When Ca$_6$Hg$_2$Zn$_6$F$_{25}$ (P$\bar{1}$) is calculated with DFT-r2SCAN, the total magnetic moment per atom is 0.00 μB per atom.

We ran HSE06+D3 on Hg(NH$_2$)F (Pmma) and found that its total magnetic moment per atom is 0.00 μB per atom.

We ran DFT-r2SCAN on TlGa(BO$_3$)$_2$ (R$\bar{3}$) and found that its total magnetic moment per atom is 0.00 μB per atom.

When Ru$_2$Os$_3$AlB$_4$ (Pmmm) is calculated with DFT-r2SCAN, the total magnetic moment per atom is 0.00 μB per atom.

When MoPoO$_4$(SeO$_3$) (P3m1) is calculated with r2SCAN+D4, the total magnetic moment per atom is 0.00 μB per atom.

We ran DFT-r2SCAN on TlBC$_4$N$_4$ (thallium tetracyanoborate) (I$\bar{4}$m2) and found that its total magnetic moment per atom is 0.00 μB per atom.

We ran DFT-r2SCAN on CaY$_2$H$_4$O$_2$ (Imm2) and found that its total magnetic moment per atom is 0.00 μB per atom.

When Th$_2$O$_2$NF (Pmmn) is calculated with DFT-r2SCAN, the total magnetic moment per atom is 0.00 μB per atom.

We ran DFT-r2SCAN on Ba$_3$PbS (Pm$\bar{3}$m) and found that its total magnetic moment per atom is 0.00 μB per atom.

We ran r2SCAN+U on Na$_2$ZnBeF$_6$ (Fm$\bar{3}$m) and found that its total magnetic moment per atom is 0.00 μB per atom.

We ran DFT-r2SCAN on LiW$_2$O$_6$ (Immm) and found that its total magnetic moment per atom is 0.00 μB per atom.

We ran DFT-PBE on Li2Pd2Sn (R-3m) and found that its total magnetic moment per atom is 0.00 μB per atom.